a learned potential, on a structure that the potential relaxed and DFT didn't predicts that orthorhombic V2Ru2ZnGe4As4 (space group Cmce) has a V_MLIP (MLIP-relaxed geometry, not DFT-relaxed) of 16.49 Å³ per atom, an energy of formation ΔEf from a machine-learned interatomic potential at the geometry optimized with that potential rather than DFT of 0.003 eV atom⁻¹ and a MLIP energy above competing phases (MLIP-relaxed structure, no DFT relaxation) of 400 meV per atom.
DFT (r2SCAN) gives Sc2NbC3 (space group Immm) a magnetization M of 0.0 μB/atom.
r²SCAN+rVV10 gives orthorhombic Sn3TeSe2 (space group Pnma) a density of 6.14 g/cm3, an E_hull (compound itself excluded from the hull) of 13 meV per atom and an E_coh per atom of 3.45 eV atom⁻¹.
DFT (r2SCAN) gives monoclinic Ga19P7Se13 (space group Cm) a r2SCAN-calculated ε_inf of 7.94.
hybrid DFT (HSE06) predicts that rhombohedral FrNb3O8 (space group R-3c) has a magnetization M of 0.0 μB/atom.
DFT (r2SCAN) gives monoclinic Zn4Sn2SeS3Cl8 (space group P2/c) an elastic shear modulus of 9 GPa and a modulus of elasticity in tension of 23 GPa.
r²SCAN+U predicts that FeZr2(PO4)3 (space group R-3c) has a density of 3.51 g/cm3 and an E_hull (compound itself excluded from the hull) of 78 meV per atom.
r²SCAN+DMFT at 600 K with a fixed double counting predicts that tetragonal MnFeAs (space group P4/nmm) (double counting: fixed, bands: r2scan, kelvin: 600) has a change in resistivity ρ on lowering the assumed scattering rate from Γ to Γ/10 of 2 %, a DMFT power factor in the paramagnetic state at 600 K of 0.4 μW/(cm K²) and an electronic thermal conductivity κe in the paramagnetic state at 600 K from DMFT of 6.5 W/mK.
r²SCAN+rVV10 gives cubic Cs4Pb3Ge (space group P-43n) a density of 5.46 g/cm3, an E_hull (compound itself excluded from the hull) of 14 meV per atom and an E_coh per atom of 2.44 eV atom⁻¹.
DFT (r2SCAN) gives LiCu2Mn5Te8 (space group P-4m2) a formation enthalpy of -0.4 eV atom⁻¹.
DFT (r2SCAN) gives cubic AcSn3 (space group Fm-3m) a formation enthalpy of -0.5 eV atom⁻¹.
r²SCAN+U gives CuBO2 (space group I-4m2) a magnetization M of 0.0 μB/atom.